Simulation summary

- electron-impact cracking of SnH2 gas to SnH⁺ + H + 2e⁻: CCSD(T)//ωB97X-D3(BJ) (remark: not checked against measurements) thermochemical threshold at 0 K 9.89 eV
- electron-impact ion-pair formation from gas-phase TiOBr2 giving TiBr2⁺ and O⁻: PBE0-D3(BJ)//ωB97X-D3(BJ) (remark: not checked against measurements) thermochemical threshold at 0 K 12.88 eV
- gas-phase dissociative ionization e⁻ + SnH(OMe)2 → SnH(OMe)⁺ + OCH3 + 2 e⁻: r2SCAN-D4//ωB97X-D3(BJ) (remark: not checked against measurements) thermochemical threshold at 0 K 10.16 eV
- gas-phase dissociative electron attachment e⁻ + Mg(NEt2)(OH) → Mg(NEt2)⁻ + OH: r2SCAN-D4//ωB97X-D3(BJ) (remark: not checked against measurements) thermochemical threshold at 0 K 3.60 eV
- the gas-phase dissociative electron attachment e⁻ + GaH2(OSiMe3) → GaH(OSiMe3)⁻ + H: PBE0-D3(BJ)//ωB97X-D3(BJ) (remark: not checked against measurements) thermochemical threshold at 0 K 1.58 eV
- process e⁻ + Co(CO)2(NO)(N2) → Co(CO)2(N2) + NO⁻ (dissociative attachment, gas phase): r2SCAN-D4//ωB97X-D3(BJ) (remark: not checked against measurements) thermochemical threshold at 0 K 2.10 eV
- reaction TaO2(g) + e⁻ → TaO(g) + O⁻(g): B2GP-PLYP-D3(BJ)//ωB97X-D3(BJ) (remark: not checked against measurements) thermochemical threshold at 0 K 5.48 eV
- gas-phase dissociative ionization e⁻ + BMe3(NH3) → BMe2(NH3)⁺ + CH3 + 2 e⁻: CCSD(T)//ωB97X-D3(BJ) (remark: not checked against measurements) thermochemical threshold at 0 K 8.74 eV
- the gas-phase dissociative ionization e⁻ + MoMe(CO)3 → Mo(CO)3 + CH3⁺ + 2 e⁻: r2SCAN-D4//ωB97X-D3(BJ) (remark: not checked against measurements) thermochemical threshold at 0 K 11.78 eV
- gas-phase dissociative ionization e⁻ + AlBr3(thf) → AlBr3⁺ + THF + 2 e⁻, thf: tetrahydrofuran: B2GP-PLYP-D3(BJ)//ωB97X-D3(BJ) (remark: not checked against measurements) thermochemical threshold at 0 K 12.01 eV
- the gas-phase dissociative electron attachment e⁻ + ZnH(OiPr) → Zn(OiPr) + H⁻: CCSD(T)//ωB97X-D3(BJ) (remark: not checked against measurements) thermochemical threshold at 0 K 2.73 eV
- gas-phase dissociative electron attachment e⁻ + CF3C≡CH → CF2CCH⁻ + F, parent molecule: 3,3,3-trifluoropropyne: CCSD(T)//ωB97X-D3(BJ) (remark: not checked against measurements) thermochemical threshold at 0 K 3.88 eV
- gas-phase ion-pair formation e⁻ + RuCpCl → RuCl⁺ + Cp⁻ + e⁻: CCSD(T)//ωB97X-D3(BJ) (remark: not checked against measurements; some of this molecule's thresholds have a large triples correction) thermochemical threshold at 0 K 11.15 eV
- OH⁻ formation via the gas-phase ion-pair process As(OH) + e → OH⁻ + As⁺ + e: r2SCAN-D4//ωB97X-D3(BJ) (remark: not checked against measurements; an atom's spin-orbit lowering may be too small) thermochemical threshold at 0 K 11.60 eV
- gas-phase dissociative ionization e⁻ + MoCp2Cl → MoCp2⁺ + Cl + 2 e⁻: B2GP-PLYP-D3(BJ)//ωB97X-D3(BJ) (remark: not checked against measurements) thermochemical threshold at 0 K 9.54 eV
- dissociative ionization of gaseous In(O2CH)2 to In(O2CH)⁺ + O2CH + 2e⁻ by electron impact: B2GP-PLYP-D3(BJ)//ωB97X-D3(BJ) (remark: not checked against measurements) thermochemical threshold at 0 K 11.40 eV
- gas-phase dissociative ionization e⁻ + Bi(vinyl) → Bi⁺ + C2H3 + 2 e⁻: B2GP-PLYP-D3(BJ)//ωB97X-D3(BJ) (remark: not checked against measurements; an atom's spin-orbit lowering may be too small) thermochemical threshold at 0 K 9.39 eV
- the gas-phase ion-pair formation e⁻ + FeH → Fe⁺ + H⁻ + e⁻: PBE0-D3(BJ)//ωB97X-D3(BJ) (remark: not checked against measurements; a ground state's spin is unsure) thermochemical threshold at 0 K 9.09 eV
- reaction WO2Br(g) + e⁻ → WOBr(g) + O⁻(g): PBE0-D3(BJ)//ωB97X-D3(BJ) (remark: not checked against measurements) thermochemical threshold at 0 K 5.56 eV
- the gas-phase dissociative electron attachment e⁻ + TiF2(NMe2) → TiF2⁻ + NMe2: ωB97M-V//ωB97X-D3(BJ) (remark: not checked against measurements) thermochemical threshold at 0 K 2.52 eV
- the gas-phase dissociative ionization e⁻ + FNO2 → FNO⁺ (as loosely held pieces) + O + 2 e⁻: r2SCAN-D4//ωB97X-D3(BJ) (remark: not checked against measurements) thermochemical threshold at 0 K 15.51 eV
- gas-phase electron-impact dissociative ionization Si2HCl5 + e⁻ → Cl⁺ + SiCl3SiHCl + 2e⁻, parent molecule: pentachlorodisilane: r2SCAN-D4//ωB97X-D3(BJ) (remark: not checked against measurements) thermochemical threshold at 0 K 17.51 eV
- gas-phase dissociative electron attachment e⁻ + GeHEt → GeEt + H⁻: r2SCAN-D4//ωB97X-D3(BJ) (remark: not checked against measurements) thermochemical threshold at 0 K 2.16 eV
- the gas-phase dissociative ionization e⁻ + RhCp(CO)(SMe2) → RhCp(SMe2) + CO⁺ + 2 e⁻: B2GP-PLYP-D3(BJ)//ωB97X-D3(BJ) (remark: not checked against measurements; a ground state's spin is unsure) thermochemical threshold at 0 K 16.84 eV